r2SCAN predicts that Pd2PtSb4 in C2/m has a calculated band gap with spin-orbit coupling of 0.00 eV.
r2SCAN predicts that tetragonal Pt2MnGa has a calculated band gap with spin-orbit coupling of 0.00 eV.
r2SCAN gives MgZrIr2 in Fm-3m a calculated band gap with spin-orbit coupling of 0.00 eV.
r2SCAN gives La2Pd4Ge3Sb in P-4m2 a calculated band gap with spin-orbit coupling of 0.00 eV.
r2SCAN gives La8CoIr2 in C2/m a calculated band gap with spin-orbit coupling of 0.00 eV.
HSE06 predicts that Y3AsTe2 in P-3m1 has a calculated band gap with spin-orbit coupling of 0.00 eV.
r2SCAN+rVV10 gives Y6PtTe2 in P-62m a calculated band gap with spin-orbit coupling of 0.00 eV.
r2SCAN predicts that Zr4CoSn in P4/mcc has a calculated band gap with spin-orbit coupling of 0.00 eV.
r2SCAN+rVV10 gives PaHI2 in P63/mmc a calculated band gap with spin-orbit coupling of 0.00 eV.
HSE06 gives Rb2TlS2 in Cmc21 a calculated band gap with spin-orbit coupling of 0.00 eV.
HSE06 predicts that Y3BiSb2 in Immm has a calculated band gap with spin-orbit coupling of 0.00 eV.
r2SCAN gives Sr2Cu3ZnSb4 in P-4m2 a calculated band gap with spin-orbit coupling of 0.00 eV.
r2SCAN gives Sc5Sb in Cmmm a calculated band gap with spin-orbit coupling of 0.00 eV.
r2SCAN predicts that Pa2Os2In in P4/mbm has a calculated band gap with spin-orbit coupling of 0.00 eV.
HSE06 predicts that HgCdPo2 in R3m has a calculated band gap with spin-orbit coupling of 0.00 eV.
r2SCAN predicts that HfRuGe in P-62m has a calculated band gap with spin-orbit coupling of 0.00 eV.